First-principles data

Calculations on BaPt4In6 [P-6m2, #187] with DFT-r2SCAN yield a permittivity at 633 nm (ε1) of -10 and a permittivity at 633 nm (ε2) of 16.